Simulation summary

GGA-PBEsol gives trigonal Se (remark: doubtful: it relaxed to a cell whose proportions differ from the given one's by over 8%) a bulk modulus K of 29 GPa. Experimentally, it has a bulk modulus of 9.1 GPa (hexagonal, 298 K). r²SCAN predicts that cubic Sr2HfPbO6 (space group Fm-3m, cubic) (at 3 GPa) (remark: doubtful) has a directionally averaged hole effective mass (harmonic mean) of 1.241 mₑ. MACE-MPA-0 (machine-learned potential) gives In2AlGaO6 (space group Cm) a ΔHf of -2.05 eV atom⁻¹. RPBE predicts that Na4GeCS6 (space group Cm) has a ΔHf of -0.66 eV atom⁻¹. GGA-PBEsol gives Ba2SrPb3O9 (space group Pm) a V/N of 15.6 A^3/atom. SevenNet-l3i5 (machine-learned potential) gives orthorhombic WMoFeB2 (space group Cmmm, orthorhombic) a bulk modulus K of 332 GPa. GGA-PBEsol predicts that rhombohedral ordered HgS0.5Te0.5 (space group R3m, rhombohedral) has a V/N of 29.9 A^3/atom. GGA-PBEsol gives YScAl2N4 (space group Pmm2) a V/N of 10.7 A^3/atom. GW (G₀W₀@LDA) gives zinc-blende ZnSe (space group F-43m) a calculated bandgap energy of 1.81 eV. In the lab, it shows a band gap of 2.7 eV (bulk). GGA-PBE gives orthorhombic MoCr2Si6 (space group C222, orthorhombic) ((001) biaxial strain, ε = -0.8%) an E(ε) − E(0) of 2.140 meV/atom and an average of the two in-plane principal stresses (tension taken as positive) of -3.406 GPa. WC predicts that zinc blende BeS (space group F-43m, cubic) (uniaxial [001] strain of +1.5%, laterally clamped) has a calculated Eg (direct) of 5.427 eV. MACE-MPA-0 (machine-learned potential) predicts that tetragonal ordered PbS0.5Se0.5 (space group P4/mmm, tetragonal) has a V/N of 28.8 A^3/atom. GGA-PBEsol gives Ta2NbN3 (space group P63/mmc) an electronic density of states near the Fermi level (within about 0.4 eV) of 0.268 states/eV per atom. GGA-PBE gives Li2PbSn (space group P4/mmm) a ΔHf of -0.30 eV atom⁻¹. rev-vdW-DF2 predicts that trigonal CdAl2SnO6 (space group P-3m1, trigonal) ((0001) biaxial strain, ε = +0.75%) has a V/N of 11.7 A^3/atom. GGA-PBEsol gives a two-dimensional structure of ZrS2 (at the lattice parameters of SnS2) an ionization potential of 6.39 eV.